* [Sb(C2H4NO2)(OH)3]- in aqueous media, seesaw, singlet, ligand bound by 1 amine N; ligand, in any protonation state: glycinate: B3LYP-D4/C-PCM with 12 explicit outer waters average distance from antimony to the coordinated amino nitrogen 2.515 Å, ⟨r(Sb–OOH)⟩ 2.061 Å, total number of HBs donated to the outer solvating waters 3, number of hydrogen bonds accepted from outer-sphere water molecules 7
* Si–O bond cleavage in Si(OSiH3)(OH)2-OSiH3 (a cluster model of SiO2) by HF in aqueous solution, explicit solvation by 2 further H2O, 1 mol dm⁻³ etchant, by an associative mechanism: ωB97M-V/SMD//B3LYP-D4 (remark: this method missed its lab check) ΔG‡ at 25 °C (maximum rise in G from the reactants or any prior minimum) 65.0 kJ/mol, base-10 logarithm of the per-bond Eyring rate in s⁻¹ at 25 °C and an etchant concentration of 1 mol L⁻¹ 1.4, Eyring log(k2/M⁻¹ s⁻¹) per bond at 25 °C and infinite dilution 1.4
* alpha-phase Al2O3 with a clean exposed (0001) plane, ordered monolayer of the phosphonic acid C11H23O3P (R-PO(OH)2 → RPO3H* + H*, R = undec-10-enyl, H* on a surface anion), coverage 2.56 molecules nm⁻², 1 per surface cell: optB88-vdW on rev-vdW-DF2 geometries (remark: not checked against measurements; protons moved, so the layer isn't quite the equation's product; includes a rearrangement of the surface) ΔE_rxn per molecule (vs uncoated surface + gas, negative if favourable) -5.49 eV
* gas-phase reaction InCl2I → InCl2 + I: ωB97M(2)//PBE0-D3(BJ) (remark: not checked against measurements) bond dissociation enthalpy (BDE) at 298 K 258.7 kJ/mol
* H2O adsorbed on bare monoclinic ZrO2(-111), coverage 0.75 per nm², reacted: split into OH (on Zr) and H (on O), 1 O-H bond opened: HSE06-D3//r2SCAN+rVV10 (remark: other products may be lower) energy change on reactive adsorption of the gas-phase molecule (negative if exothermic) -1.47 eV
* amorphous InGaZnO4 (cooled at 3 K/ps), Zn atom (bonded to 4 O at 1.94 to 1.99 Å), defect-free, quenched sample 1: r²SCAN (remark: such values missed their lab check; a learned potential made the glass) C_Q (e²qQ/h) of ⁶⁷Zn -20.1 MHz, quadrupole asymmetry parameter η 0.72
* clean W(110), HfCl4 adsorbed on a full inhibitor layer of methanethiol (bound by MeSH → CH3S* + ½ H2; 8.1 per nm²), less one molecule per cell,, at a gas pressure of 10 Pa, in a 1.48 nm² simulation cell: transition-state theory on r2SCAN+rVV10 (remark: not checked against measurements; the reference layer relaxed to a lower form; with estimated vibrations) log10 θeq of the intact molecule at 250 °C, neglecting reactions -9.2
* gas-phase reaction Ta(CF3)F4 → Ta(CF3)F3 + F: PBE0-D3(BJ) Ta-F bond distance to the departing ligand in the reactant complex 1.862 Å, total Mayer-Wiberg bond order to the leaving ligand 0.83, relaxed force constant of the breaking bond 469 N/m, total Bader charge of the departing ligand in the reactant complex -0.66 e, bond snapping energy (electronic, unrelaxed fragments) 632 kJ/mol
* clean Ru(0001), reaction Ru(dmpd)2 → C14H21Ru* + H* (by C-H scission; Ru(dmpd)2 = bis(2,4-dimethylpentadienyl)ruthenium) at a full inhibitor layer of bis(dimethylamino)dimethylsilane (bound by SiMe2(NMe2)2 → SiC6H17N2* + ½ H2; 1.9 per nm²), less one molecule per cell,, surface cell area 1.57 nm²: r2SCAN+rVV10 (remark: not checked against measurements; a spectator ligand has slipped on or left its metal; the inhibitors move aside, over an unknown barrier) reaction energy before product desorption, relative to the separated reactants -1.36 eV
* gaseous ReF4, name: rhenium tetrafluoride: PBE0-D3(BJ)//ωB97X-D3(BJ) (remark: not checked against measurements) ionisation energy (vertical) 10.94 eV, adiabatic ionization energy (AIE) 9.74 eV, electron affinity at the fixed neutral geometry 2.79 eV
* NiSi (Pnma), neutral Ni vacancy, removed Ni referred to the pure element: RPBE on rescaled r2SCAN geometries (remark: not checked against measurements) ΔEf 1.9 eV
* single MoSe2 sheet on a polar monolayer In2S3 substrate of the α-In2Se3 structure type, MoSe2 (2×2) rotated 30° on the six-coordinate face of the polar monolayer (√3×√3), the latter strained to match and polarized away from the interface: rev-vdW-DF2 (remark: not checked against measurements; rough, as the gap is nearly or fully closed) absolute VBM position (referenced to the vacuum above) -5.538 eV, CBM vs. vacuum (top surface) -5.512 eV
* methylated amorphous SiO2 (a model of SiOCH), with 2.8 Si-CH3 and 1.4 OH per nm², reaction O-H* + SiH3Me → O-SiH2Me* + H2 (SiH3Me = methylsilane), 1.45 nm² cell, gas at 10 Pa: transition-state theory on optB88-vdW//r2SCAN+rVV10 (remark: not checked against measurements; one patch of a glass that a learned potential made; the slab may have a lower form) lg(k_des/s⁻¹) for gaseous product desorption, T = 250 °C 12.4
* an O vacancy near the interface of SiO2 on Si(001), 5.9 Å into the amorphous SiO2 from interface 1, total charge 0, reaction: Si-Si + HF → Si-F + H-Si: HISS (remark: one path at one site in one model; not checked against measurements) relative energy of the initial state (zero: separated neutral site and HF gas molecule) 0.86 eV, ΔETS vs. neutral site + HF(g) 1.73 eV, final-state energy relative to the isolated neutral site and gas-phase HF -1.21 eV
* isolated Ni⁰–Pt⁰ atom pair, lowest state found, classical two-body scattering using the repulsive portion of V(R), COM collision energy: scalar-relativistic PBE0 (remark: not checked against measurements) σMT(E = 100 eV) 4.26 Å², σMT(E = 300 eV) 2.77 Å², σMT(E = 1000 eV) 1.61 Å², σMT(E = 3000 eV) 0.909 Å²
* zincblende ZnS, H_i defect, minimum-energy geometry along the jump path: r²SCAN (remark: not checked against measurements) defect relaxation volume in charge state -1 at EF = E_VBM 3.5 Å^3, relaxation volume at charge -1, Fermi level at the bottom of the conduction band -5.9 Å^3
* product complex of the gas-phase protolysis RuCp2 + HCl → RuCpCl + CpH, total electron spin 0: PBE0-D3(BJ)//ωB97X-D3(BJ) (remark: not checked against measurements) relative enthalpy ΔH at 298 K (isolated reactants taken as zero) 45.9 kJ/mol
* β-Si3N4 (P63/m), C on Si's site next to C on Si's site, charge +1, Cs symmetry: RPBE at r2SCAN's lattice ⟨d(C–N)⟩ (3 neighbors, defect C with the smaller minimum C–N distance) 1.397 Å, carbon–nitrogen bond length (4th smallest at the defect center) 1.457 Å
* H2O2/hydroxylated m-HfO2(-111), OH density 2.3 nm⁻² terminal and 2.3 nm⁻² bridging, undissociated, 0.76 molecules/nm²: r2SCAN+rVV10 q_ads (Bader, net) -0.03 e, vacuum-level change caused by the adsorbate 0.18 eV
* substitutional F at the O site in amorphous Ga2O3, site: O, original bonds: O–Ga 1.83 Å, O–Ga 1.91 Å, O–Ga 1.92 Å: HSE06 (relaxed in HSE06) (remark: a learned potential made the glass; not checked against measurements; one site in one model) ΔE for filling V_O with ½F2 (q = 0 → +1, EF = E_CBM, negative if favorable) -3.36 eV, ΔE for filling V_O with ½F2 (q = +2 → +1, EF = E_CBM, negative if favorable) -4.77 eV
* gas-phase dissociative electron attachment e⁻ + AlMe(NMe2)2 → AlMe(NMe2) + NMe2⁻: r2SCAN-D4//ωB97X-D3(BJ) (remark: not checked against measurements) thermodynamic threshold energy at 0 K 3.19 eV
* surface reaction SiHI_ads → SiH_ads + I_ads on single-crystal Cu(111): rev-vdW-DF2 r(Si···I) of the scissile bond in the transition structure 3.42 Å, modulus of the imaginary harmonic frequency of the transition structure on a rigid slab 31 cm^-1, q_ads(TS), net Bader charge -0.12 e, ZPE(TS) − ZPE(reactant state) -0.02 eV
* Rh(C2H5)F adsorbed on Al/Rh-terminated RhAl(110): optB88-vdW//rev-vdW-DF2 (remark: the same calculation in rev-vdW-DF2 missed its lab check) formation energy relative to Rh(s), CH4(g), HF(g) and H2(g) 1.14 eV
* hexagonal Y3NiAl3Ge2 (No. 189), relaxed using the r2SCAN functional: r2SCAN + Boltzmann transport with a constant mean free path (remark: this method missed its lab check; the bands' parts of the mean Hall coefficient nearly cancel, so unequal scattering could change even its sign) single-band carrier concentration at 295 K from the absolute value of the mean RH 8.98 ×10²² cm⁻³, μ_Hall/ℓ (T = 295 K, MFP ℓ in nm) 0.318 cm²/(V s)